{"compound": "Zn4Ga2O7", "space_group": "No. 194", "system": "uniaxial strain ∥ [11-20]: +1.5%", "method": "PBEsol", "electron effective mass m* [m₀]": 0.17}
{"compound": "zinc-blende BeS", "space_group": "F-43m", "system": "+0.75% uniaxial strain along [001]", "method": "PBEsol", "V/N [A^3/atom]": 14}
{"compound": "ordered GaP0.875Sb0.125", "space_group": "No. 8", "method": "PBE+D3(BJ)", "remark": "doubtful: it includes the strain energy of another functional's geometry", "E_f [eV/atom]": -0.3}
{"compound": "AsMn2SbO6", "space_group": "R3m", "system": "-3% biaxial strain in the (0001) plane", "method": "PBE", "net magnetic moment μ [μ_B/atom]": 0.8}
{"compound": "ordered Sn0.25Ge0.25Si0.5O2", "space_group": "No. 12", "method": "rigid-ion Morse (force field)", "lowest zone-centre optic mode frequency (negative when imaginary) [cm^-1]": -185.6}
{"compound": "SnGeSi4O12", "space_group": "C2", "method": "PBEsol", "V/N [A^3/atom]": 14}
{"compound": "Ba3HfZr2O9", "space_group": "No. 65", "system": "(001) in-plane biaxial strain of -3%", "method": "PBE", "electron effective mass m* [m₀]": 0.45}
{"compound": "AsNbS4", "space_group": "No. 187", "system": "fixed SbNbS4 cell", "method": "PBE+D3(BJ)", "mean NN distance [Å]": 2.523, "mean bond length between the As site and its 6 nearest neighbours [Å]": 2.550}
{"compound": "Ga4As", "space_group": "P-43m", "system": "on the lattice of Ga4P", "method": "rev-vdW-DF2", "electronic density of states near the Fermi level (within about 0.2 eV) [states/eV per atom]": 0.365}
{"compound": "CuAlI4", "system": "sheet, -0.5% biaxial strain in its plane", "method": "PBE+D3(BJ)", "E_vac − E_VBM [eV]": 4.7}
{"compound": "NbW2Mo", "space_group": "No. 6", "system": "under 6 GPa", "method": "PBEsol", "electronic density of states near the Fermi level (within about 0.2 eV) [states/eV per atom]": 0.422, "Fermi-surface average of vF [10⁵ m/s]": 7.686}
{"compound": "Hg2TeS", "space_group": "Fmmm", "system": "at 4 GPa", "method": "PBEsol", "unit cell dimension a [Å]": 7.243, "b-axis lattice constant [Å]": 8.852, "c lattice constant [Å]": 11.46, "density [g cm⁻³]": 10.14, "mean NN distance [Å]": 2.713}